Simulation summary

formula & case & theory & remark & NQCC C_Q for ¹⁷O [MHz] \\
\hline
a-InGaZnO4 (low density, 5.24 g/cc) & O atom (bonded to 2 In and 1 Zn at 1.92 to 2.14 Å), quenched sample no. 7, free of defects & HSE06 on r²SCAN geometries & such values missed their lab check; a learned potential made the glass & 4.65 \\